First-principles data

hydroxylated α-cristobalite SiO2(101) (4.9 OH/nm², single silanols), etch step (*O)3SiF + H2O(g) + H2O(g) → (*O)2SiF(OH) + *OH + H2O(g) (H2O breaking the Si-O back bond, with a second H2O as the proton's relay), in-plane cell area of 1.63 nm² / HSE06-D3(BJ)//r2SCAN+rVV10 with a ωB97M-V cluster correction (remark: not checked against measurements) / coadsorption energy E_coads of both reactant molecules (negative = bound): -1.13 eV / relative energy of the separated products (separated reactants = 0): 0.37 eV / relative energy of the adsorbed product state (separated reactants = 0): -0.07 eV